Calculated properties

barium iridium germanide BaIr<sub>2</sub>Ge<sub>2</sub> (No. 70) / r2SCAN meta-GGA / avg. Im ε<sub>inter</sub> for λ from 800 to 2500 nm 23
niobium selenide Nb<sub>2</sub>Se (No. 129) / r²SCAN+rVV10 / avg. Im ε<sub>inter</sub> for λ from 800 to 2500 nm 40
tantalum ruthenium germanide Ta<sub>3</sub>Ru<sub>4</sub>Ge (No. 47) / r2SCAN meta-GGA / avg. Im ε<sub>inter</sub> for λ from 800 to 2500 nm 24
Zr<sub>4</sub>RhCu intermetallic (No. 123) / r2SCAN meta-GGA / avg. Im ε<sub>inter</sub> for λ from 800 to 2500 nm 46
scandium magnesium carbide Sc<sub>2</sub>MgC (No. 166) / r2SCAN meta-GGA / avg. Im ε<sub>inter</sub> for λ from 800 to 2500 nm 32
Sr<sub>3</sub>Pt<sub>8</sub>In intermetallic (No. 160) / r2SCAN meta-GGA / avg. Im ε<sub>inter</sub> for λ from 800 to 2500 nm 35
lanthanum gold germanide La<sub>2</sub>AuGe<sub>3</sub> (No. 44) / r2SCAN meta-GGA / avg. Im ε<sub>inter</sub> for λ from 800 to 2500 nm 26
Fe<sub>3</sub>Ir<sub>4</sub> intermetallic (No. 139) / r2SCAN meta-GGA / avg. Im ε<sub>inter</sub> for λ from 800 to 2500 nm 74
gold arsenide Au<sub>5</sub>As (No. 123) / r2SCAN meta-GGA / avg. Im ε<sub>inter</sub> for λ from 800 to 2500 nm 44
cobalt zinc carbide Co<sub>2</sub>ZnC (No. 160) / r2SCAN meta-GGA / avg. Im ε<sub>inter</sub> for λ from 800 to 2500 nm 35
TiGaAl (I41/amd) / r2SCAN meta-GGA / avg. Im ε<sub>inter</sub> for λ from 800 to 2500 nm 36
strontium zinc gallium silicide SrZn<sub>2</sub>GaSi (No. 44) / r2SCAN meta-GGA / avg. Im ε<sub>inter</sub> for λ from 800 to 2500 nm 17
YAcCo4B4 (P4/mmm) / r2SCAN meta-GGA / avg. Im ε<sub>inter</sub> for λ from 800 to 2500 nm 32
Sc2ZrCo (Pnma) / r2SCAN meta-GGA / avg. Im ε<sub>inter</sub> for λ from 800 to 2500 nm 34
V<sub>4</sub>Mo<sub>3</sub>Cr<sub>2</sub> intermetallic (No. 12) / r2SCAN meta-GGA / avg. Im ε<sub>inter</sub> for λ from 800 to 2500 nm 50
yttrium tin arsenide Y<sub>10</sub>Sn<sub>3</sub>As<sub>3</sub> (No. 189) / r2SCAN meta-GGA / avg. Im ε<sub>inter</sub> for λ from 800 to 2500 nm 19